First-principles data

RbLiS (P4/nmm) by DFT-r2SCAN -> net spin moment 0.00 Bohr magnetons per atom
CdSTe4Zn4 (Imm2) by DFT-r2SCAN -> theoretical density 5.47 g/cm^3, energy above the lowest-energy combination of other phases 29 meV atom⁻¹, cohesive energy 2.52 eV per atom
Pd-In-Al compound Pd5InAl2 (Cmmm), (131)-oriented surface by DFT-r2SCAN -> γ_surf 1.45 J/m²
As7F48N8O16Rh (P-1) by r²SCAN+rVV10 -> atomic volume 12.0 Å³/atom